Calculations on Sn7SiC4 [P3m1] with SCAN yield a volume of 21.6 Å³ per atom.